Simulation summary

Task: estimate the HSE06 result for the hafnium-sulfur pair (Hf_Si–S_O) in low quartz (SiO2) (charge +3, spin 1/2, about C1 symmetry, nucleus: Si with 3 O at 1.59 Å and 1 S at 2.34 Å, 2.34 Å from the atom with the most spin) (remark: the isotropic part lacks core polarization).
Answer: ²⁹Si a_iso 20.0 MHz and anisotropic part b of the silicon-29 hyperfine interaction (where A∥ = a + 2b) 0.70 MHz

Q: What does PBEsol on HSE06 geometries give for the fluorine-phosphorus pair (F_C–P_C) in 4H-SiC in P6_3mc (4H polytype, charge +1, spin 1/2, on the quasi-cubic site of C and the quasi-cubic site of C, about C1 symmetry, nucleus: Si with 2 C at 1.86 to 1.89 Å, 1 P at 2.24 Å and 1 Si at 2.48 Å, 3.19 Å from the atom with the most spin) (remark: rough, as it's sensitive to the k-mesh; the isotropic part lacks core polarization)?
A: The ²⁹Si a_iso is -13.7 MHz and the anisotropic part b of the silicon-29 hyperfine interaction (where A∥ = a + 2b) is -5.99 MHz.